DFT results

At the HSE06 level, a Si DB backed by three C atoms near the 4H-SiC(11-20)/SiO2 interface (0.8 Å into the 4H-SiC from interface 2, total charge 0, reaction: Si-H → bare Si + H in a nearby bond) (remark: one path at one site in one model; the bonds that change differ from those named; an end point may not be fully relaxed; the path dips below its end; this method missed its lab check) shows an energy of the final state relative to the initial state of 2.85 eV.

According to RPBE, an unsaturated Si bond (backing atoms Ge, Ge, O) in the vicinity of the boundary between HfO2/SiO2 and Si0.75Ge0.25(001) constrained to the Si in-plane lattice parameter (0.4 Å into the Si0.75Ge0.25 from interface 4, the lower (001) face of Si0.75Ge0.25 against SiO2, total charge 0, reaction: among the atoms of Si-H + HCl, a step that breaks Si-H, O-H and Hf-Cl and forms Si-Cl and H-H) (remark: one path at one site in one model; the products have a lower arrangement; not checked against measurements) has an energy of the final state relative to the initial state of 1.02 eV.

At the r²SCAN level, regular O site near the interface between amorphous InGaZnO4 and amorphous Al2O3 on top of it (1.6 Å into the amorphous InGaZnO4 from interface 2, total charge +1, reaction: O-H → H on another O, sought towards the channel's middle) (remark: one path at one site in one model; an end point may not be fully relaxed; may include a change elsewhere in the stack; the reactants have a lower arrangement; the products have a lower arrangement; not checked against measurements) shows an energy of the final state relative to the initial state of -0.42 eV.

According to LC-ωPBE, a near-interface Si dangling bond backed by three Si, HfO2 on Si(001) (0.7 Å into the Si from interface 2, the lower (001) face of Si against HfO2, total charge 0, reaction: Si• + NH3 → Si-NH2 + H) (remark: one path at one site in one model; the released atom ends up bonded, not free; not checked against measurements) has an energy of the final state relative to the initial state of -0.06 eV.

At the HSE06 level, an O vacancy near the interface of HfO2/SiO2 on Si(001) (1.1 Å into the amorphous HfO2 from interface 2, the first interface of SiO2 with HfO2, total charge 0, reaction: the O vacancy + H2 → 2 H on its cations) (remark: one path at one site in one model; the start was held apart, and is no minimum; the H2 is bound to the site; not checked against measurements) shows an energy of the final state relative to the initial state of -2.48 eV.

At the HISS level, regular silicon-silicon bond near the interface of SiO2 on Si(001) (0.2 Å into the amorphous SiO2 from interface 2, total charge 0, reaction: Si-Si + H2 → Si-H + H-Si) (remark: one path at one site in one model; not checked against measurements) shows an energy of the final state relative to the initial state of 0.29 eV.